We ran r2SCAN meta-GGA on MnFe6Al3 (P21/m) and found that its D_calc is 6.24 g cm⁻³, its energy above the lowest-energy combination of other phases is 69 meV per atom, its cohesive energy (E_coh) is 4.35 eV atom⁻¹ and its total density of states (TDOS) at E_F is 0.49 per eV per atom.

We ran r2SCAN meta-GGA on hexagonal La3Ni2Cu3 (#189) and found that its incompressibility is 57 GPa.

When SrV4O8 (C2/m) is calculated with r²SCAN+U, the volume is 14 A^3/atom.

We ran r²SCAN+U on orthorhombic Ti3GeO8 (#21) and found that its incompressibility is 200 GPa.

We ran the RPA on the spins' coupling (on r²SCAN+U's orbitals) on MnF4 (I41/a) (remark: too small to rank the orders) and found that its E_AFM − E_FM (RPA) is -5 meV per magnetic atom.

When monoclinic Ti2TaO6 (#12) is calculated with r²SCAN+U, the volume is 11 A^3/atom.

When the (111) surface of Ti3Pd5 (P4/mmm) is calculated with r2SCAN meta-GGA, the surface energy σ is 1.8 J/m^2.

When orthorhombic CuC4H4O4·H2O (#31) is calculated with r²SCAN+rVV10 (remark: the magnetic order is undecided), the net spin moment is 0.1 μB/atom.

When cubic Ga4As3P (#215) is calculated with r²SCAN+rVV10, the shear modulus is 50 GPa and the modulus of elasticity in tension is 124 GPa.

We ran r²SCAN+U on tetragonal perovskite PbVO3 and found that its shear modulus is 45 GPa and its modulus of elasticity in tension is 109 GPa.

When SrRhZn3 (P4/nmm) is calculated with r2SCAN meta-GGA, the D_calc is 6.24 g cm⁻³, the energy above the lowest-energy combination of other phases is 4 meV per atom, the cohesive energy (E_coh) is 2.71 eV atom⁻¹ and the total density of states (TDOS) at E_F is 0.44 per eV per atom.

We ran DFT (PBEsol) on trigonal VCrGeC (#164) and found that its shear modulus is 103 GPa and its modulus of elasticity in tension is 267 GPa.

We ran r2SCAN meta-GGA on trigonal Sc3In3Ga2TaO14 (#150) (no spin) and found that its E_form is -2.5 eV atom⁻¹.

We ran r²SCAN+rVV10 on monoclinic V3Se4 (#12) and found that its D_calc is 5.83 g cm⁻³, its energy above the lowest-energy combination of other phases is -34 meV per atom, its cohesive energy (E_coh) is 4.71 eV atom⁻¹ and its total density of states (TDOS) at E_F is 0.10 per eV per atom.

When chalcopyrite CuBSe2(110) is calculated with r2SCAN meta-GGA, the surface energy σ is 0.3 J/m^2.

We ran PBEsol+DMFT at 600 K with J = 0.3 eV on orthorhombic YNiO3 (#62) (j: 0.3, double counting: following, bands: pbesol, kelvin: 600) and found that its minimum of the magnetic-ion character at the VBM and at the CBM (DMFT, 0 if gapless or if the gap is set by a wide band) is 0.00 %.

When triclinic Pb3Fe2F12 (#2) is calculated with r²SCAN+U, the D_calc is 6.66 g cm⁻³ and the energy above the lowest-energy combination of other phases is -5 meV per atom.

We ran r2SCAN meta-GGA on tetragonal Hf2TiN3(001) (#139) and found that its surface energy σ is 1.3 J/m^2.

When Tl-1201 (TlSr2CuO5) (#123) is calculated with r2SCAN meta-GGA, the net spin moment is 0.0 μB/atom.

When the (112) surface of NiRh3 (I4/mmm) is calculated with r2SCAN meta-GGA, the electron work function is 5.0 eV.

We ran r2SCAN meta-GGA on hexagonal Zr2Al3C4 (#194) and found that its net spin moment is 0.0 μB/atom.

We ran r²SCAN+DMFT at 600 K with a fixed double counting, paramagnetic on TiSi2-type TiGe2 and found that its paramagnetic DMFT band gap is 0.0 eV, its DMFT mass enhancement 1/Z is 1.12, its Sommerfeld constant per formula unit calculated within DMFT is 2.7 mJ/(mol K²), its maximum instantaneous local moment along a single axis (DMFT) is 1.60 Bohr magnetons and its largest long-time local moment (z component, paramagnetic DMFT) is 0.07 Bohr magnetons. Experiment gives TiGe2 (Fddd) a band gap of 0 eV (metallic, no gap).

When orthorhombic Al2GeO5 (#58) is calculated with HSE06 hybrid DFT, the calculated band gap is 5.7 eV.

When CrZr2S4 (C2/m) is calculated with r2SCAN meta-GGA, the D_calc is 4.45 g cm⁻³, the energy above the lowest-energy combination of other phases is 8 meV per atom, the cohesive energy (E_coh) is 5.39 eV atom⁻¹ and the total density of states (TDOS) at E_F is 0.28 per eV per atom.